Calculated properties

According to binary-encounter-Bethe (BEB) theory on G0W0 levels//ωB97X-D3(BJ), gaseous Ru(cod)(CO) (name: carbonyl(1,5-cyclooctadiene)ruthenium) (remark: not checked against measurements) has a total ionization cross section at an incident electron energy of 8 eV of 0.328 Å², a total ionization cross section at an incident electron energy of 10 eV of 1.78 Å², a total ionization cross section at an incident electron energy of 12 eV of 3.70 Å², a total ionization cross section at an incident electron energy of 15 eV of 7.46 Å², a total ionization cross section at an incident electron energy of 20 eV of 14.5 Å² and a total ionization cross section at an incident electron energy of 30 eV of 24.3 Å².